| formula | symmetry | functional | result |
|---|---|---|---|
| rhombohedral GeIr₃Sr₂ | R-3m | HSE06 | calculated band gap 0.00 eV |
| rhombohedral ordered Cu₃Te₁.₅Se₀.₅ | R3 | MACE-MPA-0 (machine-learned potential) | elastic constant C44 11.68 GPa; Poisson's ratio (Hill average) 0.366; longitudinal speed of sound in a polycrystal 3.254 km/s; transverse speed of sound in a polycrystal 1.497 km/s; elastic Debye temperature 186.0 K |